Computed values

Compound, Case, Method, Remark, Result
alpha-quartz SiO2, "N-Ga pair (N_O–Ga_Si), charge -1, spin 1/2, about C1 symmetry, nucleus: O with 2 Si at 1.61 to 1.63 Å, 2.68 Å from the atom with the most spin", PBEsol on HSE06 geometries, -, isotropic ¹⁷O hyperfine coupling a -2.41 MHz; axial ¹⁷O hyperfine coupling b (A∥ = a + 2b) -7.96 MHz; quadrupole coupling eQVzz/h of ¹⁷O -4.80 MHz; net spin on the atom (in its Voronoi cell) 0.045 electrons
w-Al0.500Sc0.500N with a 180° domain wall on (11-20), "armchair inversion domain wall, one random 240-site supercell", PBEsol on r2SCAN+rVV10 geometries, not checked against measurements, wall energy 115 mJ/m²